Task: estimate the HSE06-D3(BJ)//r²SCAN+rVV10 result for the reaction Hf* + F* + Si(CH3)3(OCH3)(g) → Hf(OCH3)* + SiF(CH3)3(g) at a top Hf atom (originally bonded to 6 F) on non-crystalline HfF4 (lateral cell area of 1.39 nm²) (remark: not checked against measurements; one site of one small amorphous model).
Answer: reaction energy of the ligand's uptake -0.54 eV

Task: estimate the rev-vdW-DF2//r²SCAN+rVV10 result for the reaction RhCl2(CO)* + CO(g) → RhCl2(CO)2* at the added Rh atom (originally bonded to 3 Rh) on adatom-bearing Rh(111) (lateral cell area of 1.55 nm²) (remark: not checked against measurements; a state may be metastable; its electronic state is in doubt; r2SCAN+rVV10's magnetism here may be an artefact).
Answer: reaction energy of the ligand's uptake -2.28 eV

Task: estimate the rev-vdW-DF2//r²SCAN+rVV10 result for the reaction ZrCl3* + F* + SiCl4(g) → ZrCl4* + SiFCl3(g) at a top Zr atom (originally bonded to 6 F) on β-ZrF4(-111) surface (lateral cell area of 1.80 nm²) (remark: not checked against measurements; a state may be metastable).
Answer: reaction energy of the ligand's uptake 0.34 eV

Q: What does HSE06-D3(BJ)//r²SCAN+rVV10 give for the reaction Al* + F* + Sn(acac)2(g) → Al(acac)* + SnF(acac)(g) at a top Al atom (originally bonded to 5 F) on α-AlF3 (11-20) surface (lateral cell area of 1.39 nm²) (remark: not checked against measurements)?
A: The reaction energy of the ligand's uptake is -1.74 eV.

Q: What does r²SCAN+rVV10 give for the reaction Mg* + F* + SiI4(g) → MgI* + SiFI3(g) at a top Mg atom (originally bonded to 5 F) on MgF2(110) (1.58 nm² cell) (remark: not checked against measurements)?
A: The reaction energy of the ligand's uptake is -0.02 eV.

Task: estimate the RPBE//r²SCAN+rVV10 result for the reaction Zn(CH3)* + F* + CH4(g) → Zn(CH3)2* + HF(g) at a top Zn atom (originally bonded to 4 F and 1 O) on fluorinated wurtzite ZnO(10-10) with 11.9 F/nm² (lateral cell area of 1.34 nm²) (remark: not checked against measurements; a state may be metastable; the surface is metastable, as it has a lower form).
Answer: reaction energy of the ligand's uptake 1.89 eV

Q: What does rev-vdW-DF2//r²SCAN+rVV10 give for the reaction Hf(CH3COO)* + F* + CH3COOH(g) → Hf(CH3COO)2* + HF(g) at a top Hf atom (originally bonded to already come out onto the surface, 6.3 Å from its site, and has 6 F) on fluorinated monoclinic HfO2(-111), with 18.3 F per nm² (in a rebuilt form of the surface, 1.31 nm² cell) (remark: not checked against measurements; a state may be metastable; crowded by its periodic images; the surface has many rebuilt forms, and lower ones may exist; the surface is metastable, as it has a lower form)?
A: The reaction energy of the ligand's uptake is -0.45 eV.

Q: What does HSE06-D3(BJ)//r²SCAN+rVV10 give for the reaction Zn* + F* + SiBr4(g) → ZnBr* + SiFBr3(g) at a top Zn atom (originally bonded to 5 F) on ZnF2(110) slab (lateral cell area of 1.65 nm²) (remark: not checked against measurements)?
A: The reaction energy of the ligand's uptake is -0.91 eV.